Simulation summary

Sc₃Se₂S₂ (space group C2/m), biaxially strained by +3% in the (001) plane, cell otherwise fixed / HISS+SOC / calculated band gap: 0.00 eV